{"formula": "NbAlCo4", "sg": "F-43m", "xc": "HSEsol", "electronic DOS in a window of about ±0.2 eV centered on the Fermi energy [states/eV per atom]": 0.546}
{"formula": "VGeP", "sg": "P4/nmm", "case": "same cell size and shape as TaGeP", "xc": "r²SCAN", "electronic DOS in a window of about ±0.2 eV centered on the Fermi energy [states/eV per atom]": 0.338}
{"formula": "Ca-Ni-Cu compound CaNiCu2", "sg": "R3m", "xc": "AM05", "electronic DOS in a window of about ±0.2 eV centered on the Fermi energy [states/eV per atom]": 0.451, "average vF [10⁵ m/s]": 5.570}
{"formula": "WGeSi", "sg": "P4/mmm", "xc": "HSE", "electronic DOS in a window of about ±0.2 eV centered on the Fermi energy [states/eV per atom]": 0.074}
{"formula": "1T-TiS2", "case": "-1% uniaxial deformation along [11-20]", "xc": "GFN1-xTB (tight binding)", "remark": "doubtful: it relaxed to a cell whose proportions differ from the given one's by over 8%", "electronic DOS in a window of about ±0.2 eV centered on the Fermi energy [states/eV per atom]": 1.631, "average vF [10⁵ m/s]": 0.488, "strain energy [meV/atom]": 0.418, "σ (uniaxial, tension positive) [GPa]": -0.993}
{"formula": "La-Pd-Bi compound LaPdBi2", "sg": "P4/nmm", "xc": "HSE", "electronic DOS in a window of about ±0.2 eV centered on the Fermi energy [states/eV per atom]": 0.481}
{"formula": "barium tin germanide BaSn2Ge2", "sg": "I4/mmm", "xc": "r²SCAN", "electronic DOS in a window of about ±0.2 eV centered on the Fermi energy [states/eV per atom]": 0.372, "intraband plasma frequency ωp (isotropic average) [eV]": 4.856, "bare in-plane plasma frequency ωp,ab [eV]": 5.392, "intraband plasma energy for polarisation parallel to the c axis [eV]": 3.551, "mean ρ0 × λ over crystal directions [10⁻¹⁶ Ω m²]": 18.55, "bulk resistivity × MFP, basal plane [10⁻¹⁶ Ω m²]": 15.66}
{"formula": "platinum palladium nickel silicide PtPdNi2Si2", "sg": "P4mm", "case": "-0.8% uniaxial deformation along [001]", "xc": "r²SCAN", "electronic DOS in a window of about ±0.2 eV centered on the Fermi energy [states/eV per atom]": 0.142, "intraband plasma frequency ωp (isotropic average) [eV]": 3.678, "bare in-plane plasma frequency ωp,ab [eV]": 3.838, "intraband plasma energy for polarisation parallel to the c axis [eV]": 3.334, "mean ρ0 × λ over crystal directions [10⁻¹⁶ Ω m²]": 27.35, "bulk resistivity × MFP, basal plane [10⁻¹⁶ Ω m²]": 25.05}
{"formula": "barium magnesium gallium silicide BaMg4Ga2Si", "sg": "P4/mmm", "xc": "SCAN+rVV10", "electronic DOS in a window of about ±0.2 eV centered on the Fermi energy [states/eV per atom]": 0.326}
{"formula": "V-Rh-Ga compound VRh3Ga2", "sg": "P4/mmm", "xc": "mBEEF", "electronic DOS in a window of about ±0.2 eV centered on the Fermi energy [states/eV per atom]": 0.462}
{"formula": "Zr-Sn compound ZrSn", "sg": "P4/mmm", "xc": "BEEF-vdW", "electronic DOS in a window of about ±0.2 eV centered on the Fermi energy [states/eV per atom]": 0.537, "intraband plasma frequency ωp (isotropic average) [eV]": 5.053, "bare in-plane plasma frequency ωp,ab [eV]": 5.435, "intraband plasma energy for polarisation parallel to the c axis [eV]": 4.186, "mean ρ0 × λ over crystal directions [10⁻¹⁶ Ω m²]": 13.41, "bulk resistivity × MFP, basal plane [10⁻¹⁶ Ω m²]": 11.88}
{"formula": "Ti-Ta compound TiTa7", "sg": "P4/mmm", "case": "same cell size and shape as TiMo7", "xc": "GGA-PBEsol", "electronic DOS in a window of about ±0.2 eV centered on the Fermi energy [states/eV per atom]": 1.335}
{"formula": "WNbSSe3", "sg": "P3m1", "case": "-0.8% biaxial strain parallel to (0001)", "xc": "DFT-LDA", "electronic DOS in a window of about ±0.2 eV centered on the Fermi energy [states/eV per atom]": 0.504}
{"formula": "Pt-Co-Al compound Pt2CoAl3", "sg": "P4/mmm", "xc": "MS0", "electronic DOS in a window of about ±0.2 eV centered on the Fermi energy [states/eV per atom]": 0.331}
{"formula": "MgCd3", "sg": "I4/mmm", "xc": "SG4", "electronic DOS in a window of about ±0.2 eV centered on the Fermi energy [states/eV per atom]": 0.356, "intraband plasma frequency ωp (isotropic average) [eV]": 9.168, "bare in-plane plasma frequency ωp,ab [eV]": 9.085, "intraband plasma energy for polarisation parallel to the c axis [eV]": 9.332, "mean ρ0 × λ over crystal directions [10⁻¹⁶ Ω m²]": 8.274, "bulk resistivity × MFP, basal plane [10⁻¹⁶ Ω m²]": 8.498}
{"formula": "Ca2Zn2SiGa", "sg": "P-6m2", "xc": "HSE", "electronic DOS in a window of about ±0.2 eV centered on the Fermi energy [states/eV per atom]": 0.414}
{"formula": "Ag-Au-Zn compound Ag2AuZn3", "sg": "R-3m", "xc": "LAK", "electronic DOS in a window of about ±0.2 eV centered on the Fermi energy [states/eV per atom]": 0.279}
{"formula": "Ta-Co-Al compound Ta2CoAl3", "sg": "R-3m", "case": "-0.5% uniaxial deformation along [11-20]", "xc": "GGA-PBEsol", "electronic DOS in a window of about ±0.2 eV centered on the Fermi energy [states/eV per atom]": 0.782, "strain energy [meV/atom]": 0.315, "σ (uniaxial, tension positive) [GPa]": -1.443}
{"formula": "Rh-Zn-In compound Rh2ZnIn", "sg": "P4/mmm", "case": "+2% biaxial strain parallel to (110)", "xc": "HISS", "electronic DOS in a window of about ±0.2 eV centered on the Fermi energy [states/eV per atom]": 0.249, "average vF [10⁵ m/s]": 8.272, "strain energy [meV/atom]": 12.00, "mean in-plane stress σ∥ (positive = tensile) [GPa]": 6.219}
{"formula": "titanium tantalum nitride Ti3TaN", "sg": "Pm-3m", "xc": "LDA+U", "electronic DOS in a window of about ±0.2 eV centered on the Fermi energy [states/eV per atom]": 0.550}
{"formula": "Ir2CaSiGe", "sg": "I4mm", "case": "-1% biaxial strain parallel to (100)", "xc": "r²SCAN", "electronic DOS in a window of about ±0.2 eV centered on the Fermi energy [states/eV per atom]": 0.254, "strain energy [meV/atom]": 2.905, "mean in-plane stress σ∥ (positive = tensile) [GPa]": -2.767}
{"formula": "palladium boride Pd2B", "sg": "Pnnm", "case": "-2.4% biaxial strain parallel to (100)", "xc": "r²SCAN", "electronic DOS in a window of about ±0.2 eV centered on the Fermi energy [states/eV per atom]": 0.254, "strain energy [meV/atom]": 7.835, "mean in-plane stress σ∥ (positive = tensile) [GPa]": -4.225}
{"formula": "Li-Mo-Os-Ga compound LiMoOsGa", "sg": "F-43m", "xc": "DFT-LDA", "electronic DOS in a window of about ±0.2 eV centered on the Fermi energy [states/eV per atom]": 0.136}
{"formula": "ordered Sc2As0.5Sb0.5Bi", "sg": "P2/m", "xc": "HSE", "electronic DOS in a window of about ±0.2 eV centered on the Fermi energy [states/eV per atom]": 0.108}